Calculated properties

At the r2SCAN level, BaBeTiO₄ in P6₃, no. 173 shows a formation energy of -3.2 eV per atom.

At the r²SCAN+rVV10 level, Mn₃Sb₂ in P4̄m2, no. 115 shows a formation energy of -0.1 eV per atom.

At the HSE06 level, Pb(SCN)₂ in C2/c, no. 15 shows a calculated band gap of 3.4 eV.

According to r²SCAN+rVV10, Ni(ClO4)2 in R-3 has a calculated band gap of 3.1 eV.

According to r²SCAN+rVV10, Y(OH)Se·2H₂O in Amm2, no. 38 has a net magnetic moment of 0.0 μB per atom.

According to r2SCAN, fergusonite NdNbO₄ (remark: 4f levels left out) has a calculated band gap of 4.2 eV.

At the a learned potential, which relaxed it where DFT didn't level, RbNaGe₂Cl₆ in R3, no. 146 shows a volume, as a learned potential alone relaxes it of 29.77 Å³ per atom, a formation energy, as a learned potential alone relaxes it of -1.418 eV per atom and an energy above rivals, as a learned potential alone relaxes it of 52 meV per atom.

At the r2SCAN level, LaLuAl₄ in F4̄3m, no. 216 shows a net magnetic moment of 0.0 μB per atom.